transition-state theory on optB88-vdW//r2SCAN+rVV10 predicts that MoCl5 adsorbed on a full inhibitor layer of benzotriazole (bound by benzotriazole + NH2* → C6H4N3* + NH3; 3.4 per nm²), less one molecule per cell, on amorphous Si₃N₄ surface with 4.3 NH₂ nm⁻² and 4.3 NH nm⁻² (surface cell area 1.16 nm²) (remark: not checked against measurements; one patch of a glass that a learned potential made; the slab has a lower form; with estimated vibrations) has an Arrhenius desorption activation energy of the intact molecule at 400 °C of 1.39 eV, a lg(k_des/s⁻¹), molecular desorption, T = 250 °C of 5.7, a lg(k_des/s⁻¹), molecular desorption, T = 400 °C of 8.7 and a lg(k_des/s⁻¹), molecular desorption, T = 550 °C of 10.6.
transition-state theory on r2SCAN+rVV10 gives (cyclopentadienyl)tris(dimethylamido)hafnium adsorbed on a full inhibitor layer of methanesulfonic acid (bound by MeSO3H + OH* → CH3SO3* + H2O; 3.4 per nm²), less one molecule per cell, on amorphous SiO2 with 4.1 OH per nm² (1.45 nm² cell) (remark: not checked against measurements; one patch of a glass that a learned potential made; the slab has a lower form; with estimated vibrations) an Arrhenius desorption activation energy of the intact molecule at 250 °C of 0.64 eV, a log10 of the desorption prefactor of the molecularly adsorbed species in s⁻¹ at 250 °C of 19.1, a lg(k_des/s⁻¹), molecular desorption, T = 150 °C of 11.4 and a lg(k_des/s⁻¹), molecular desorption, T = 250 °C of 12.9.
transition-state theory on rev-vdW-DF2//r2SCAN+rVV10 gives dichlorodimethylsilane adsorbed on a-Al₂O₃ with an OH site density of 7.2 sites/nm² (surface cell area 1.11 nm²) (remark: not checked against measurements; one patch of a glass that a learned potential made; the slab has a lower form) an Arrhenius desorption activation energy of the intact molecule at 250 °C of 0.70 eV, a lg(k_des/s⁻¹), molecular desorption, T = 150 °C of 9.5, a lg(k_des/s⁻¹), molecular desorption, T = 250 °C of 11.1, a lg(k_des/s⁻¹), molecular desorption, T = 350 °C of 12.1 and a lg(k_des/s⁻¹), molecular desorption, T = 450 °C of 12.9.
transition-state theory on r2SCAN+rVV10 predicts that HfCl4 adsorbed on a full inhibitor layer of butylphosphonic acid (bound by BuPO3H2 + OH* → PC4H10O3* + H2O; 3.3 per nm²), less one molecule per cell, on a-HfO₂ with an OH site density of 6.7 sites/nm² (surface cell area 1.19 nm²) (remark: not checked against measurements; one patch of a glass that a learned potential made; with estimated vibrations) has an Arrhenius desorption activation energy of the intact molecule at 250 °C of 1.82 eV, a log10 of the desorption prefactor of the molecularly adsorbed species in s⁻¹ at 250 °C of 18.2, a lg(k_des/s⁻¹), molecular desorption, T = 150 °C of -3.5, a lg(k_des/s⁻¹), molecular desorption, T = 250 °C of 0.6 and a lg(k_des/s⁻¹), molecular desorption, T = 350 °C of 3.5.
transition-state theory on rev-vdW-DF2//r2SCAN+rVV10 gives (cyclopentadienyl)tris(dimethylamido)hafnium adsorbed on a full inhibitor layer of trimethoxy(phenyl)silane (bound by SiPh(OMe)3 → SiC9H13O3* + ½ H2; 1.3 per nm²) on bare (110) face of tungsten (surface cell area 1.48 nm²) (remark: not checked against measurements; with estimated vibrations) an Arrhenius desorption activation energy of the intact molecule at 250 °C of 0.92 eV, a lg(k_des/s⁻¹), molecular desorption, T = 150 °C of 8.1, a lg(k_des/s⁻¹), molecular desorption, T = 250 °C of 10.3 and a lg(k_des/s⁻¹), molecular desorption, T = 350 °C of 11.7.
transition-state theory on rev-vdW-DF2//r2SCAN+rVV10 gives RuO4 adsorbed on a full inhibitor layer of hexanethiol (bound by HexSH → C6H13S* + ½ H2; 5.7 per nm²), less one molecule per cell, on bare Ru(0001) (1.57 nm² cell) (remark: not checked against measurements; with estimated vibrations) an Arrhenius desorption activation energy of the intact molecule at 250 °C of 3.61 eV, a lg(k_des/s⁻¹), molecular desorption, T = 150 °C of -25.2, a lg(k_des/s⁻¹), molecular desorption, T = 250 °C of -17.0 and a lg(k_des/s⁻¹), molecular desorption, T = 350 °C of -11.5.
transition-state theory on rev-vdW-DF2//r2SCAN+rVV10 predicts that GeH4 adsorbed on clean p(2×2)-reconstructed Si(100) surface with asymmetric dimers (surface cell area 1.18 nm²) (remark: this method missed its lab check on desorption) has an Arrhenius desorption activation energy of the intact molecule at 250 °C of 0.34 eV, a lg(k_des/s⁻¹), molecular desorption, T = 150 °C of 10.8, a lg(k_des/s⁻¹), molecular desorption, T = 250 °C of 11.6, a lg(k_des/s⁻¹), molecular desorption, T = 350 °C of 12.1 and a lg(k_des/s⁻¹), molecular desorption, T = 450 °C of 12.4.
transition-state theory on rev-vdW-DF2//r2SCAN+rVV10 predicts that bis(cyclopentadienyl)ruthenium adsorbed on a full inhibitor layer of acetylacetone (enol) (bound by Hacac → C5H7O2* + ½ H2; 3.4 per nm²), less one molecule per cell, on bare TiN(100) (1.78 nm² cell) (remark: not checked against measurements; with estimated vibrations) has an Arrhenius desorption activation energy of the intact molecule at 250 °C of 0.36 eV, a lg(k_des/s⁻¹), molecular desorption, T = 150 °C of 11.9 and a lg(k_des/s⁻¹), molecular desorption, T = 250 °C of 12.8.